Task: estimate the GGA-PBEsol result for the (101) surface of HfZr5N5 (C2/m).
Answer: E$_{surf}$ 1.7 J/m^2

Task: estimate the r²SCAN result for the (114) surface of tetragonal MnPt$_{2}$ (I4$_{1}$/amd, No. 141).
Answer: vacuum work function 4.9 eV

Task: estimate the r2SCAN+rVV10 result for the (120) surface of Ca5Al2Sb6 (Pbam).
Answer: E$_{surf}$ 0.8 J/m^2

Q: What does r2SCAN+rVV10 give for monoclinic NaVO$_{2}$F$_{2}$ (P2$_{1}$, No. 4)?
A: The density ρ is 3.21 g cm⁻³, the energy relative to competing phases is -26 meV/atom and the cohesive energy (E$_{coh}$) is 5.10 eV/atom.